Calculated properties

## an O vacancy in amorphous Ga-Zn oxide (Ga:Zn = 1:2), 28 sampled sites that can trap electrons, Fermi level at the conduction band minimum
HSE06 (relaxed in HSE06) results
remark: a learned potential made the glass; not checked against measurements
fraction of sites for which q = +2 is the stable charge state: 21 %

## vacant O site in amorphous In–Sn oxide (In:Sn = 5:1), EF = EC, 18 sampled sites capable of trapping electrons
HISS results
remark: a learned potential made the glass; not checked against measurements
fraction of sites for which q = +2 is the stable charge state: 94 %
fraction of sites for which q = 0 is the stable charge state: 6 %

## vacant O site in amorphous Ga–Zn oxide (Ga:Zn = 1:5), EF = EC, 28 sampled sites capable of trapping electrons
DD-PBE0 results
remark: a learned potential made the glass; not checked against measurements
fraction of sites for which q = +2 is the stable charge state: 4 %

## an O vacancy in amorphous In-Ga-Zn oxide (In:Ga:Zn = 2:3:1), 32 sampled sites that can trap electrons, Fermi level at the conduction band minimum
HSE06 (relaxed in HSE06) results
remark: a learned potential made the glass; not checked against measurements
fraction of sites for which q = +2 is the stable charge state: 59 %
fraction of sites for which q = 0 is the stable charge state: 41 %